Calculated properties

formula & space group & case & method & remark & ¹³⁹La isotropic hyperfine coupling constant [MHz] & axial component T of the ¹³⁹La A-tensor (A∥ = a$_{iso}$ + 2T) [MHz] \\
\hline
hexagonal lanthana & P$\bar{3}$m1, #164 & Si incorporated on the La sublattice (SiLa), charge 0, spin 1/2, about Cs symmetry, nucleus: La with 7 O at 2.37 to 2.84 Å, 3.92 Å from the atom with the most spin & DD-PBE0 on HSE06 geometries & hardly checked against measurements for such a metal; this charge is never the stable one; probably depends on the cell's size; the orbital term is left out, and may be large; the isotropic part lacks core polarization & -8.88 & 2.89 \\